MnP-type iridium monosilicide | r2SCAN meta-GGA | mass per unit volume 12.95 g/cm3 | energy above the lowest-energy combination of other phases -28 meV/atom | cohesive energy 6.61 eV atom⁻¹ | DOS(E_F) 0.35 per eV per atom; vs expt.: density 13.067 g/cm³ (MnP type, X-ray density)
rhombohedral Hf4BN2 [R-3m, #166] | r2SCAN meta-GGA | shear modulus G 134 GPa | tensile modulus 329 GPa